* bare TiN(100), tricarbonyl(trimethylenemethane)ruthenium adsorbed on a full inhibitor layer of (dimethylamino)dimethyl(octyl)silane (bound by SiMe2(nOct)(NMe2) → SiC12H28N* + ½ H2; 1.1 per nm²), 1.78 nm² cell, gas at 10 Pa: transition-state theory on rev-vdW-DF2//r2SCAN+rVV10 (remark: not checked against measurements; with estimated vibrations) common logarithm of the fraction of sites occupied by the intact molecule at equilibrium at 250 °C, disregarding reactions -10.3
* bare W(110), reaction Al(iBu)3 → C12H26Al* + H* (by C-H scission; Al(iBu)3 = triisobutylaluminium) at a full inhibitor layer of (dimethylamino)trimethylsilane (bound by SiMe3(NMe2) → SiC5H14N* + ½ H2; 2.0 per nm²), 1.48 nm² cell: rev-vdW-DF2//r2SCAN+rVV10 (remark: not checked against measurements; the inhibitors move aside, over an unknown barrier) E_TS relative to the separated reactants 0.88 eV, transition-state energy relative to the adsorbed state 1.61 eV, increase in TS energy caused by the inhibitor, relative to the uninhibited surface, each at its best site 3.08 eV, energy change of reaction from isolated reactants to adsorbed products -0.07 eV
* amorphous HfO₂ with 6.7 OH/nm², reaction O-[C4H12NSi]* + MoO2Cl2 → O-MoO2Cl* + [C4H12NSi]Cl at a full inhibitor layer of bis(dimethylamino)dimethylsilane (bound by SiMe2(NMe2)2 + H* → SiC4H12N* + C2H7N; 1.7 per nm²), less one molecule per cell,, lateral cell area 1.19 nm², under 10 Pa of gas: transition-state theory on HSE06-D3(BJ)//r2SCAN+rVV10 (remark: not checked against measurements; one patch of a glass that a learned potential made; with estimated vibrations) log10 of the net turnover frequency in s⁻¹ at 250 °C, neglecting competing reactions -6.4, log10 of the net turnover frequency in s⁻¹ at 400 °C, neglecting competing reactions -4.3, log10 of the net turnover frequency in s⁻¹ at 550 °C, neglecting competing reactions -3.7
* amorphous SiO₂ with 4.1 OH/nm², reaction OH* + Si(OH)(OtBu)3 → C12H27O4Si* + H2O (Si(OH)(OtBu)3 = tris(tert-butoxy)(hydroxy)silane) at a full inhibitor layer of (dimethylamino)trimethylsilane (bound by SiMe3(NMe2) + H* → SiC3H9* + C2H7N; 2.8 per nm²), less one molecule per cell,, A = 1.45 nm² per cell: r2SCAN+rVV10 (remark: not checked against measurements; one patch of a glass that a learned potential made; the slab has a lower form) E_TS relative to the separated reactants 0.62 eV, transition-state energy relative to the adsorbed state 1.55 eV, increase in TS energy caused by the inhibitor, relative to the uninhibited surface, each at its best site 0.68 eV, energy change of reaction from isolated reactants to adsorbed products -0.01 eV, overall reaction energy, separated reactants to separated products 0.35 eV
* bare Ru(0001), reaction C3H7O* + H2O → iPrOH + OH* at a full inhibitor layer of isopropanol (bound by iPrOH → C3H7O* + ½ H2; 3.8 per nm²), 1.57 nm² cell, gas at 10 Pa: transition-state theory on r2SCAN+rVV10 (remark: this method missed its lab check on layers' densities and losses; a lower path may exist; a structure isn't fully relaxed; includes a rearrangement of the surface) Arrhenius parameter E_a for the rate constant from the adsorbed state at 250 °C 0.58 eV, base-10 logarithm of the Arrhenius A factor for reaction from the adsorbed precursor state in s⁻¹ at 250 °C 13.2, lg(k/s⁻¹) for the reaction starting from the adsorbed state, 250 °C 7.6
* clean (111) surface of copper, reaction [C4H9S]* + TiI4 → I* + [C4H9S]TiI3 at a full inhibitor layer of butanethiol (bound by BuSH → C4H9S* + ½ H2; 6.1 per nm²), A = 1.48 nm² per cell: rev-vdW-DF2//r2SCAN+rVV10 (remark: not checked against measurements; the separated products may be too high) overall reaction energy, separated reactants to separated products 0.23 eV